Computed values

PbNb4O6 (space group P4/mmm) by r2SCAN => formation enthalpy -2.2 eV/atom
scheelite-type NaReO₄ by r²SCAN+rVV10 => elastic shear modulus 19 GPa, Young's modulus E 50 GPa
rhombohedral CoSc(BO₃)₂ (space group R3̄, #148) by r2SCAN => B_0 205 GPa
orthorhombic RbKPdP₂ (space group Cmc2₁, #36) by r²SCAN+rVV10 => B_0 47 GPa